Calculated properties

crystal  symmetry  functional  Seebeck tensor component Saa at 900 K without doping [uV/K]  Seebeck coefficient Sc of the undoped material at 900 K [uV/K]
MgZnTe2  R3m  r2SCAN+SOC  -627  -521